1. non-crystalline LaAlO₃, reaction Al-O + H2 → Al-H + H-O of one molecule with one Al-O bond, at one 1.76 Å bond picked for a low transition state, with the attacked Al bonded to 4 O, and the leaving O to 1 Al and 3 La at angles of 84°, 123° and 131° to the bond, in the product: r2SCAN+rVV10 (remark: a learned potential made the glass; other bonds change too; the attacked bond doesn't fully break) Bader charge on the attacked Al atom 2.48 e, partial charge (Bader) on the leaving O -1.49 e, AIM charge on the attacking hydrogen atom from the reactant molecule -0.71 e, atoms-in-molecules (AIM) net charge of the transferred hydrogen 0.63 e
2. amorphous Zr2Al2O7, reaction Al-O + H2 → Al-H + H-O of one molecule with one Al-O bond, at one 1.83 Å bond picked as typical, with the attacked Al bonded to 5 O, and the leaving O to 2 Al and 1 Zr at angles of 105° and 152° to the bond, at the transition state: r2SCAN+rVV10 (remark: a learned potential made the glass; other bonds change too) Bader charge on the attacked Al atom 2.48 e, partial charge (Bader) on the leaving O -1.46 e, AIM charge on the attacking hydrogen atom from the reactant molecule -0.54 e, atoms-in-molecules (AIM) net charge of the transferred hydrogen 0.38 e
3. non-crystalline Al₃O₃N, reaction Al-N + H2 → Al-H + H-N of one molecule with one Al-N bond, at one 1.93 Å bond picked for a low product, with the attacked Al bonded to 2 O and 2 N, and the leaving N to 4 Al at angles of 100°, 107° and 107° to the bond, before the molecule comes: r2SCAN+rVV10 (remark: a learned potential made the glass) Bader charge on the attacked Al atom 2.44 e, partial charge (Bader) on the leaving N -2.37 e